With r²SCAN with HSE06 band edges, we obtain for Li at an interstitial site in Gd2S3-type Y2O3 (No. 62) a (0/+1) level relative to the valence band maximum of 4.26 eV and a (0/+1) level's depth below the conduction band minimum of 0.02 eV.

Calculations on TbZnSn(10-10) surface (No. 194) (top layer 0.5 Tb (out of 2 Tb), then Zn (out of ZnSn), Sn (out of ZnSn), 1.5 Tb (out of 2 Tb) and ZnSn) with DFT-r2SCAN yield a work function φ of 3.18 eV.

Calculations on B on Si's site next to F on O's site in Si2N2O (Cmc21) with DFT-r2SCAN yield a pair binding energy ((B_Si-F_O)[0] from B_Si[-1] + F_O[+1], isolated defects minus complex) of 2.79 eV.

With DFT-r2SCAN, we obtain for the (100) surface of L10 CuAu (P4/mmm) (ending in half a plane of Cu over Au) a surface energy of 1.29 J/m².